Calculated properties

Q: What does WC give for Si2GeO6 [C222] (remark: doubtful: the cell and its end members may not have kept one structure)?
A: The energy of mixing from SiO2 and GeO2 in the P6222 structure is 9.688 meV/atom.